PBEsol predicts that PbTiO3 (P4mm) has a frequency of the lowest Γ-point optical mode (negative values denote imaginary frequencies) of 91.50 1/cm, an average lattice thermal conductivity at 300 K of 4.529 W m⁻¹ K⁻¹, an in-plane (⊥ c) lattice thermal conductivity at 300 K of 5.202 W m⁻¹ K⁻¹ and a lattice thermal conductivity (κ$_{xx}$ + κ$_{yy}$ + κ$_{zz}$)/3 at 300 K with one isotope per element of 4.539 W m⁻¹ K⁻¹. When it is measured, the thermal conductivity is 2 W/(m K) (single crystal).

r2SCAN predicts that ordered Ge$_{0.5}$Si$_{0.5}$O$_2$ (#82) has a calculated min. direct gap of 5.562 eV.

r2SCAN+rVV10 gives BN (#187) (starting from the WC-type structure) (remark: doubtful: it includes the strain energy of another functional's geometry) an E$_{form}$ of 1.27 eV/atom. Experimentally, BN (phase not stated) has a formation enthalpy of -254.4 kJ/mol (298 K).

PET-MAD-S 1.6 (machine-learned potential) predicts that ordered In$_{0.5}$Al$_{0.5}$N (#156) has an E$_{form}$ of -0.77 eV/atom.

HSE06@PBE gives zinc-blende CdTe (F-43m) (+1% biaxial strain in the (001) plane) a calculated E$_{gap}$ of 1.38 eV. Measurements on unstrained CdTe (F-43m) find a band gap of 1.5 eV (bulk).

PBE predicts that TiWAl$_2$ (#123) has an E$_{form}$ of -0.15 eV/atom.

PBEsol gives Y2ZnCu (Fm-3m) a VRH shear modulus G of 34.35 GPa, an aggregate Young's modulus Y (VRH) of 88.86 GPa, a maximum phonon frequency at Γ (simulation cell) of 161.7 1/cm, an YZn–YCu mixing energy (Pm$\bar{3}$m endmembers as reference) of 10.98 meV per atom, an isotropic Poisson ratio (VRH) of 0.293 and a polycrystalline longitudinal elastic wave velocity v$_l$ of 4.398 km/s.

PBEsol gives fcc Cu (at 1.5 GPa) a λ$_e$-ph of 0.116 and an electron mean free path λ (300 K) of 41.12 nm. In the lab, Cu (Fm-3m) at ambient pressure shows an electron–phonon coupling constant of 0.13 (average over Fermi surface).